[DSH] Al4Ga4Te3Se5 (space group #156), phosphorus dopant on a selenium site (site 2 of 5), 1 in every 20 substituted: calculated largest energy gap near the Fermi level = 1.179 eV, calculated energy separation between the highest filled and lowest empty states = 0.394 eV
[DFT-r2SCAN] TiZrMg2N4 (space group #10), neutral missing nitrogen atom (next to 3 Mg, 1 Ti and 2 Zr), cell size N_atoms = 48: average nearest-neighbor outward relaxation at the defect site = 0.071 Å, maximum host-atom displacement = 0.168 Å
[r2SCAN+SOC] Pt5W (space group #65): N(E) within ~0.2 eV of EF = 0.810 states/eV per atom
[BEEF-vdW] AlZr3N(110) (space group #63), 6.4 Å thick film: N(E) within ~0.2 eV of EF = 1.040 states/eV per atom
[DFT (LDA)] yttrium disilicide, (110)-oriented slab, with a thickness of about 8 Å: N(E) within ~0.2 eV of EF = 0.445 states/eV per atom
[optPBE-vdW] Ti3ZrC2Se2 (space group #156): heat of formation = -1.16 eV per atom
[SG4] GaRuV(100) (space group #107), 10.5 Å thick film: E_vac − EF = 4.11 eV
[r2SCAN+D3(BJ)] MgCd2Zn4O7 (space group Cm), neutral Cd vacancy (site 2 of 2), 42-atom cell, from the pure elements: energy of formation = 3.97 eV